First-principles data

gaseous ZnMeF (name: fluoro(methyl)zinc) was studied in ωB97M-V//ωB97X-D3(BJ) (remark: the ion is at best metastable), where its Zn 4s weight in the excess-electron MO of the relaxed anion equals 45 %, its C 2p weight in the excess-electron MO of the relaxed anion equals 12 %, its C 2s weight in the excess-electron MO of the relaxed anion equals 5 %, its share of the attached electron's orbital in the relaxed anion not accounted for by the isolated atoms' occupied shells equals 31 % and its rms radius of the anion orbital holding the extra electron after geometry relaxation equals 2.5 angstrom.

Within r2SCAN+rVV10//rev-vdW-DF2, Al(C<sub>2</sub>H<sub>5</sub>)<sub>3</sub>(ads) + TiBr<sub>4</sub>(ads) → Al(C<sub>2</sub>H<sub>5</sub>)<sub>3</sub>Br(ads) + TiBr<sub>3</sub>(ads) on Al-terminated γ-TiAl(110) (remark: the same calculation in rev-vdW-DF2 missed its lab check; the saddle is only one stage's, and another may be higher; DFT didn't follow the whole path; the slab's lower magnetic state isn't used) is found to have a reaction barrier referenced to the separately adsorbed reactants of 0.85 eV.

Pca2₁ HfO<sub>2</sub> with 6.25% Ce on the cation sites (ε = +3% (biaxial), (111) film, Hf<sub>30</sub>Ce<sub>2</sub>O<sub>64</sub> SQS supercell, uniform P reversal along the tetragonal-mediated path) was studied in HSE06 on r2SCAN+rVV10 geometries (remark: the tetragonal structure is distorted), where its calculated energy gap (at the transition state) equals 3.92 eV.

orthorhombic ScRhSi (Pnma, orthorhombic) (r2SCAN-relaxed structure, b < a < c) was studied in r2SCAN + SOC, where its ρλ along the a axis at constant λ equals 35.4 ×10⁻¹⁶ Ω m², its resistivity–mean free path product for transport along b, constant-λ approximation equals 18.8 ×10⁻¹⁶ Ω m², its ρλ along the c axis at constant λ equals 28.0 ×10⁻¹⁶ Ω m² and its product of bulk resistivity and electron mean free path ρ<sub>0λ</sub> (constant λ, conductivity averaged over directions) equals 25.6 ×10⁻¹⁶ Ω m².

Within ωB97M-V//r2SCAN+rVV10 with a CCSD(T) cluster correction, the reaction O-H* + AlCl3 → O-AlCl2* + HCl (first ligand exchange) on amorphous SiO<sub>2</sub> surface with an OH density of 4.1 nm⁻² (1.45 nm² surface cell) (remark: r2SCAN+rVV10 missed its lab check on barriers; a lower path may exist; one patch of a glass that a learned potential made) is found to have a barrier height referenced to the adsorbed state of 0.88 eV, an E<sub>TS</sub> − E(separated reactants) of -0.95 eV, a ΔE‡_rev (adsorbed products) of 0.23 eV and a maximum uphill energy along the full pathway through desorption, from any state to any later one of 0.88 eV.

Within one-shot HSE06 on r2SCAN+rVV10 orbitals and geometries, an unsupported (111) nanosheet comprising 5 cationic layers of orthorhombic Pca21-HfO<sub>2</sub> (bulk P ∥ c, 1×2 cell, 1 × [F⁻(ads) on the +P face, substitutional F_O on the −P face] per 90 Å² cell) (remark: not checked against measurements; includes the effect of the field from its faces' net charge) is found to have an area-normalized excess energy ΔE/2A (average of both faces, relative to the crystal and free HF and H<sub>2</sub>O at 0 K) of 1.030 J m⁻², an energy above the monoclinic bulk (space group P21/c), with HF and H<sub>2</sub>O referenced to the free molecules at 0 K of 360.6 meV per cation and a ΔE per added surface charge pair vs. the bare slab (HF consumed, H<sub>2</sub>O released, ΔE < 0 is favorable) of -3.666 eV.

Within RPBE//rev-vdW-DF2, CH<sub>2</sub>CHCH* → CH<sub>2</sub>CHC* + H* on Ir(111) is found to have a forward activation barrier from the adsorbed reactant of 0.35 eV.

an N vacancy near the Si<sub>3</sub>N<sub>4</sub>/polar-Al<sub>0.25</sub>Ga<sub>0.75</sub>N interfaces (a-Si<sub>3</sub>N<sub>4</sub>/Al<sub>0.25</sub>Ga<sub>0.75</sub>N(000-1) N-face, interface 2, 1.8 Å into the a-Si<sub>3</sub>N<sub>4</sub>, site bonded to 3 Si) was studied in HSE06 (remark: one site in one model), where its integrated spin density in charge state -1 equals 0.00 μB and its d(Si–Si), shortest across the vacancy in the -1 charge state equals 2.44 angstrom.

Within LAK on r2SCAN geometries, an In atom (with a share of the trapped electrons; neighbours O at 2.10, 2.19 and 2.23 Å; nearest metal Zn at 2.65 Å; 2.6 Å from the defect) at interstitial H (charge -1; as a hydroxyl; nearest metals Ga at 2.4 Å, In at 2.6 Å, In at 2.6 Å, Zn at 3.0 Å and Ga at 3.2 Å) in InGaZnO<sub>4</sub> quenched into the amorphous state at 270 K ps⁻¹ (remark: such values missed their lab check, which had only other elements; a learned potential made the glass; it may ionize in a larger cell; metals trap two of the electrons, and in HSE06 such forms are almost never as stable as charge +1; includes a lasting rearrangement of the glass) is found to have a ¹¹⁵In quadrupole coupling C_Q (eQV_zz/h) of 289 MHz and a quadrupolar asymmetry of 0.73.

Within r2SCAN+rVV10//rev-vdW-DF2, adsorbed N<sub>2</sub>H<sub>4</sub> on N/Ti-terminated TiN(100) (remark: the same calculation in rev-vdW-DF2 missed its lab check on binding energies) is found to have a harmonic free energy of adsorption at 10 Pa and 200 °C of 0.09 eV, a harmonic free energy of adsorption at 10 Pa and 300 °C of 0.35 eV and a harmonic free energy of adsorption at 10 Pa and 400 °C of 0.60 eV.

Within r2SCAN, Cl substituting for Al at the Σ5 (310)[001] symmetric tilt grain boundary in CsCl-type RuAl (most stable site, one solute atom per 0.84 nm²) is found to have a closest Cl-Ru separation at the solute atom of 2.31 angstrom, a closest Cl-Al separation at the solute atom of 2.63 angstrom, a Bader charge of the chlorine solute of -0.69 e and a Cl solute Voronoi volume of 14.6 Å^3.

Within PBE0-D3(BJ)//ωB97X-D3(BJ), the gas-phase ligand exchange Ir(acac)(CO)2 + AlI3 → IrI(CO)2 + Al(acac)I2 (acac: acetylacetonate) (remark: not checked against measurements) is found to have a ΔH of reaction at 298 K of -71.8 kJ mol⁻¹.

Within r2SCAN+rVV10//rev-vdW-DF2, SiIN(C(CH3)(NCH3))(CH3) adsorbed on Si-terminated MnP-type RhSi(011) (axes b < a < c) (remark: the same calculation in rev-vdW-DF2 missed its lab check) is found to have a ΔE<sub>f</sub> (references: CH<sub>4</sub>(g), NH<sub>3</sub>(g), SiH<sub>4</sub>(g), HI(g), H<sub>2</sub>(g)) of 0.88 eV.

Within rev-vdW-DF2, hexagonal Sc<sub>7</sub>P<sub>3</sub> (P6<sub>3</sub>mc, hexagonal) is found to have a nearest P–Sc separation of 2.620 angstrom and a shortest Sc-Sc interatomic distance of 2.985 angstrom.

Within r2SCAN, the self-trapped-hole peroxide state (q = +2) in a-In-Ga-Zn-O with In:Ga:Zn = 3:1:1 (Fermi level at the conduction band minimum, against the perfect film) (remark: a learned potential made the glass; not checked against measurements, and a related check on crystals missed) is found to have a standard deviation over sites at the top of the valence band of the formation energy (charge +2) of 0.31 eV.

Within r2SCAN+rVV10, the reaction In(CH3)3(g) → In(CH3)2* + CH3* (dissociative adsorption; In(CH3)2 goes to the As atom and CH3 to the Al atom) at two bonded surface atoms (bare Al and bare As) on AlAs(110) clean surface (1.36 nm² surface cell) (remark: this method missed its lab check on barriers; a lower path may exist; no saddle was found) is found to have an energy barrier measured from the start of the path of 0.00 eV.

Within HSE06 on r2SCAN+rVV10 geometries, wurtzite GaN with Zn on 4.17% of the cation sites and Zr on 4.17% of the cation sites (stress-free, one quasi-random Ga44Zn2Zr2N48 cell) (remark: this method missed its lab check) is found to have a calculated energy gap (counting any defect levels) of 3.12 eV.

gaseous AsCl2(OEt) (name: dichloro(ethoxy)arsine) was studied in binary-encounter-Bethe (BEB) theory on Hartree-Fock orbitals with an ωB97M-V threshold (remark: not checked against measurements), where its 100 eV total electron ionisation (EI) cross-section equals 15.3 Å², its 200 eV total electron ionisation (EI) cross-section equals 12.1 Å², its 500 eV total electron ionisation (EI) cross-section equals 7.07 Å² and its 1000 eV total electron ionisation (EI) cross-section equals 4.28 Å².

Within CCSD(T)//PBE0-D3(BJ), the gas-phase reaction [Ca(NMe2)2]2 → 2 Ca(NMe2)2 (remark: not checked against measurements) is found to have an enthalpy of dissociation at 298 K of 294.9 kJ mol⁻¹.

Within rev-vdW-DF2//r2SCAN+rVV10, the reaction O-H* + SiMe3(NMe2) → O-SiMe3* + HNMe2 (first ligand exchange) on AlN(10-10) passivated with OH on Al and H on N, one on each top-layer atom (0.93 nm² surface cell) (remark: not checked against measurements) is found to have an adsorption energy before reaction, E(adsorbed) − E(separated) of -0.66 eV, an E<sub>rxn</sub> (separated products vs. separated reactants) of -0.83 eV, an energy change from separated reactants to products still adsorbed on the surface of -1.06 eV and a ΔE<sub>des</sub> of the gaseous product of 0.23 eV.

a near-interface O dangling bond bonded to three Hf for a-HfO<sub>2</sub> on 1L-WS<sub>2</sub> (1.4 Å into the amorphous HfO2 from interface 2, total charge 0, reaction: O-H + H′2 → O-H′ + HH′) was studied in r2SCAN+rVV10 + transition-state theory with a kT/h prefactor (remark: one path at one site in one model; more than one step, with one saddle converged; not checked against measurements), where its log10(k<sub>forward</sub> [s⁻¹]), ZPE included, at 125 °C equals 0.8, its log10(k<sub>forward</sub> [s⁻¹]), ZPE included, at 400 °C equals 6.0, its decadic logarithm of the ZPVE-corrected rate constant of the reverse reaction in s⁻¹ at 125 °C equals 0.8 and its decadic logarithm of the ZPVE-corrected rate constant of the reverse reaction in s⁻¹ at 400 °C equals 6.0.

Within r2SCAN+rVV10, the reaction CH3* + H* → CH4(g) (recombinative desorption) at a threefold atom at the trench's edge and the dimer atom that it bears (Ga-CH3 and As-H) on otherwise pristine GaAs(001)-(2×4)β2 (2.55 nm² surface cell) (remark: not checked against measurements; the surface rearranged as it relaxed) is found to have a net reaction energy to the desorbed, separated products of 0.03 eV, a reaction energy to the adsorbed products, before desorption of -0.18 eV and a ΔE<sub>des</sub> of the gaseous product of 0.21 eV.

Within transition-state theory on HSE06-D3(BJ)//r2SCAN+rVV10, the reaction [C2H5O]* + Hf(NMe2)4 → NMe2* + [C2H5O]Hf(NMe2)3 (Hf(NMe2)4 = tetrakis(dimethylamido)hafnium) at a full inhibitor layer of ethanol (bound by EtOH + OH* → C2H5O* + H2O; 5.4 per nm²) on amorphous Al<sub>2</sub>O<sub>3</sub> surface with an OH density of 7.2 nm⁻² (lateral cell area 1.11 nm², under 10 Pa of gas) (remark: not checked against measurements; from a constrained structure, not a true saddle; one patch of a glass that a learned potential made; the products lie above the transition state; the slab has a lower form; with estimated vibrations) is found to have an Arrhenius activation energy for reaction from the adsorbed state (250 °C) of 1.21 eV, a log10(k/s⁻¹) from the adsorbed state at 250 °C of -1.8 and a decadic logarithm of the reaction probability per incident molecule at 250 °C of -14.3.

Within RPBE, the Σ5 (001) twist grain boundary in CsCl-type IrAl (remark: not checked against measurements; a lower structure may exist) is found to have an excess energy of the grain boundary per unit area of 1.315 J m⁻².